{"compound": "amorphous indium gallium zinc oxide with an atomic ratio of In:Ga:Zn = 3:1:2", "system": "O atom (bonded to 3 In and 1 Zn at 2.11 to 2.56 Å), pristine, quenched model 4", "method": "r²SCAN", "remark": "such values missed their lab check; a learned potential made the glass", "¹⁷O quadrupole coupling constant (C_Q) [MHz]": 3.86, "electric-field-gradient (EFG) asymmetry η": 0.64}
{"compound": "underdense amorphous InGaZnO₄ of density 5.53 g/cm³", "system": "O atom (bonded to 1 Ga and 3 Zn; 2.91 Å from the defect) at interstitial H (charge +1; as a hydroxyl; nearest metals Ga at 2.4 Å, Ga at 2.6 Å, Zn at 2.6 Å, Zn at 2.9 Å and Ga at 3.0 Å)", "method": "LAK on r2SCAN geometries", "remark": "such values missed their lab check; a learned potential made the glass", "¹⁷O quadrupole coupling constant (C_Q) [MHz]": -3.67}
{"compound": "amorphous indium gallium zinc oxide with an atomic ratio of In:Ga:Zn = 3:1:1", "system": "O atom (bonded to 4 In; 3.43 Å from the defect) at interstitial H (charge -1; as H on metal; nearest metals In at 1.9 Å, In at 2.1 Å, In at 2.9 Å, In at 3.2 Å and In at 3.7 Å)", "method": "r²SCAN", "remark": "such values missed their lab check; a learned potential made the glass; usually not the lowest form at this charge; includes a lasting rearrangement of the glass", "¹⁷O quadrupole coupling constant (C_Q) [MHz]": -2.95, "electric-field-gradient (EFG) asymmetry η": 0.89}
{"compound": "amorphous indium gallium zinc oxide with an atomic ratio of In:Ga:Zn = 2:1:1", "system": "O atom (bonded to 1 In, 1 Ga and 1 Zn; 3.99 Å from the defect) at interstitial H (charge +1; as a hydroxyl; nearest metals Zn at 2.6 Å, In at 2.6 Å, In at 2.6 Å, Zn at 3.0 Å and Ga at 3.0 Å)", "method": "LAK on r2SCAN geometries", "remark": "such values missed their lab check; a learned potential made the glass", "¹⁷O quadrupole coupling constant (C_Q) [MHz]": 3.73}